Compound & Space group & Case & Method & Remark & Formation energy [eV per atom] \\
\hline
HfSn2S6 & P-31m & sheet, 1 layer & r²SCAN+D3(BJ) & - & -0.89 \\
scandium cobalt tin germanide ScCo$_{4}$Sn$_{2}$Ge$_{4}$ & I$\bar{4}$2m & - & MS0 & doubtful: it includes the strain energy of another functional's geometry & -0.32 \\
titanium tantalum tungsten nitride TiTa$_{2}$WN$_{4}$ & P3m1 & - & r²SCAN+D3(BJ)-ATM+SOC & - & -1.23 \\
ordered Mg$_{0.5}$Zn$_{0.5}$S$_{0.25}$Se$_{0.25}$Te$_{0.5}$ & P$\bar{4}$ & - & HSE06 & - & -0.98 \\
MgAg$_{2}$SnTe$_{3}$Se & Cm & - & r2SCAN & - & -0.43 \\
Ge6TeSe3S2 & P1 & - & PBEsol & - & -0.23 \\
intermetallic La$_{6}$NiSn$_{2}$ & Fm$\bar{3}$m & - & PBEsol & - & -0.46 \\
ordered Y$_{3}$RhAl$_{0.5}$In$_{2.5}$Ge$_{2}$ & Amm2 & - & HSE06 & doubtful: it includes the strain energy of another functional's geometry & -0.91 \\
Rh$_{3}$In$_{2}$S$_{2}$ shandite & - & - & PET-OMat-S (machine-learned potential) & - & -0.53 \\
magnesium copper zinc selenide MgCuZn$_{2}$Se$_{4}$ & I$\bar{4}$2m & - & SOGGA & doubtful: it includes the strain energy of another functional's geometry & -0.54 \\
Sn3Ge2Si7 & Cm & - & PBEsol & - & 0.10 \\
intermetallic BaMg$_{3}$ & Fm$\bar{3}$m & - & LDA & doubtful: it includes the strain energy of another functional's geometry & -0.04 \\